When scandium dissolved at low concentration in ScCu24Al7 in Pm-3m is calculated with r2SCAN meta-GGA, the dissolution energy of the dopant is -0.05 eV, the E_sol(dopant) at the solubility limit is 1.03 eV, the dopant relaxation volume is 7.5 Å³ and the Eb (solute–vacancy) is 0.25 eV.